When CdSb2O6 (P4_2/mnm) is calculated with HSE06, the calculated smallest valence-to-conduction band separation at the same k-point is 2.21 eV.